Simulation summary

formula, method, remark, diffusion barrier for hops on the terrace above the step [eV], "ledge diffusion barrier, hopping at the foot of the step [eV]", E_hop for descent over the step (from the upper edge) [eV], Ehrlich–Schwöbel barrier via hopping (saddle-point energy at the step minus that on the terrace) [eV], "step-edge exchange barrier for downward transport, referenced to the adatom at the upper edge [eV]", "additional step-edge barrier for exchange descent, taken as descent saddle energy minus terrace saddle energy [eV]"
"Cu/Cu(100), single adatom at a close-packed step with alternating Cu and Ti edge atoms", DFT (PBEsol), the same calculation in r2SCAN+rVV10 missed its lab check on barriers; the added element's arrangement is assumed, 0.673, 0.430, 0.771, -0.005, 0.315, -0.460